Calculated properties

Within DFT (PBEsol), the band of the O-H stretch of hydrogen-bonded OH bonded to Si (mixed with the O-H stretch of weakly hydrogen-bonded OH bonded to Si; the higher in wavenumber of 2 such; one mode per cell) at the reacting site before the step O-H* + O-Si(nPr)Cl2* → (O)2Si(nPr)Cl* + HCl (earlier: Si(nPr)Cl3 binds at O-H and loses Cl as HCl) on amorphous SiO₂ with 4.1 OH/nm² (1.5 nm² cell) (remark: not checked against measurements; one small patch, and a learned potential made the glass; rough, from few k-points) is found to have an infrared intensity (per cell, summed over both in-plane directions) of 420 km/mol.